1. Mo2VReTe8 in Imm2, neutral Te vacancy (site 2 of 4), 24-atom cell, from the pure elements: r2SCAN+rVV10 (remark: doubtful: the cell, or its vacuum, may be too small for this result) E_f 2.0 eV
2. ScGe in Pnma, neutral Sc_i center, 32-atom supercell, Sc-rich conditions: hybrid DFT (HSE06) (remark: doubtful: it includes the strain energy of another functional's geometry) E_f 5.1 eV
3. MoNiB2 in P21/m, neutral V_Ni center, 32-atom host supercell, chemical potentials taken from the elemental phases: hybrid DFT (HSE06) (remark: doubtful: it includes the strain energy of another functional's geometry) E_f 1.7 eV
4. YSc5S6 in C2/m, neutral N_i center, 36-atom host supercell, chemical potentials taken from the elemental phases: r2SCAN+rVV10 E_f 0.0 eV
5. Y3Ir7Ni2 in C2/m, neutral V_Ir center (7-fold site), 36-atom host supercell, chemical potentials taken from the elemental phases: PET-OMat-S (machine-learned potential) E_f 2.0 eV
6. ordered GaTe0.25Se0.75 in P21/m, neutral V_Ga center (site 1 of 4), 32-atom host supercell, chemical potentials taken from the elemental phases: MACE-MPA-0+D3(BJ) (machine-learned potential) E_f 2.2 eV
7. TiCuAl in Amm2, neutral Cu_Ti center (next to 5 Al, 7 Cu and 4 Ti), 36-atom host supercell, chemical potentials taken from the elemental phases: DFT (LDA) (remark: doubtful: it includes the strain energy of another functional's geometry) E_f 0.9 eV
8. TiMo2Si2C5 in P3m1, neutral V_C center (site 2 of 5), 40-atom host supercell, chemical potentials taken from the elemental phases: PET-OMAD-S (machine-learned potential) E_f 0.7 eV
9. RuCuAl3 in I4mm, neutral H_i center, 25-atom host supercell, chemical potentials taken from the elemental phases: MACE-MPA-0 (machine-learned potential) E_f 0.6 eV
10. MgPtAs in F-43m, neutral V_Mg center, 48-atom host supercell, chemical potentials taken from the elemental phases: mBEEF (remark: doubtful: it includes the strain energy of another functional's geometry) E_f 1.7 eV
11. TiPd5Sb in P4/mmm, neutral V_Pd center (10-fold site), 28-atom host supercell, chemical potentials taken from the elemental phases: DFT (r2SCAN) E_f 1.5 eV
12. Ge4SeTe3 in Pm, neutral Se-on-Te antisite (site 1 of 2), 32-atom cell, from the pure elements: DFT (r2SCAN) E_f -0.2 eV
13. Mg3Ga13 in Amm2, neutral V_Ga center (site 1 of 7), 32-atom supercell, Mg-rich conditions: DFT (r2SCAN) (remark: doubtful) E_f 0.0 eV
14. TiW3N4 in Imm2, neutral V_N center (next to 2 Ti and 4 W), 32-atom host supercell, chemical potentials taken from the elemental phases: hybrid DFT (HSE06) (remark: doubtful: it includes the strain energy of another functional's geometry) E_f 1.8 eV
15. RhPt5In2 in Pbam, neutral Rh_In center, 32-atom host supercell, chemical potentials taken from the elemental phases: WC (remark: doubtful: it includes the strain energy of another functional's geometry) E_f 1.5 eV
16. Ga4N3As in Pmn21, neutral Ga vacancy (site 1 of 4), 32-atom cell, from the pure elements: DFT (LDA) (remark: doubtful: it includes the strain energy of another functional's geometry) E_f 4.7 eV
17. SrPtH4 in Immm, neutral V_Pt center, 36-atom host supercell, chemical potentials taken from the elemental phases: DFT (r2SCAN) E_f 3.5 eV
18. Ir2AuZn4 in Cmmm, neutral Ir vacancy, 28-atom cell, from the pure elements: DFT-PBEsol E_f 1.1 eV
19. MgAuIn in P-62m, neutral H_i center, 27-atom host supercell, chemical potentials taken from the elemental phases: DFT-PBEsol E_f 0.5 eV
20. ScMnFe4 in F-43m, neutral Fe_Mn center, 24-atom host supercell, chemical potentials taken from the elemental phases: MACE-MPA-0 (machine-learned potential) E_f 0.2 eV
21. W5MoN6 in P3m1, neutral V_N center (site 3 of 6), 48-atom host supercell, chemical potentials taken from the elemental phases: MACE-MPA-0 (machine-learned potential) E_f 1.9 eV
22. Cd2HgZn3S6 in Pm, neutral Hg-on-Cd antisite (site 2 of 2), 24-atom cell, from the pure elements: BEEF-vdW (remark: doubtful: it includes the strain energy of another functional's geometry) E_f 1.3 eV
23. Ba8Au5Ag in I-4, neutral Ag-on-Au antisite (site 1 of 2), 28-atom cell, from the pure elements: MACE-MPA-0 (machine-learned potential) E_f 1.0 eV
24. Ti3MoC4 in R-3m, neutral V_Mo center, 32-atom host supercell, chemical potentials taken from the elemental phases: hybrid DFT (HSE06) (remark: doubtful: it includes the strain energy of another functional's geometry) E_f 5.4 eV